Calculated properties

According to PBEsol with Hubbard-I f levels, samarium scandate in Pnma has a calculated E_g in the Hubbard-I limit (zero or 4f-level-limited) of 4.3 eV.